According to r2SCAN, an O atom (bonded to 1 In, 1 Ga and 1 Zn at 1.79 to 2.16 Å) in amorphous InGaZnO4 (defect-free, quenched sample 5) (remark: such values missed their lab check; a learned potential made the glass) has a NQCC C_Q for ¹⁷O of 4.93 MHz and an EFG asymmetry parameter η of 0.47.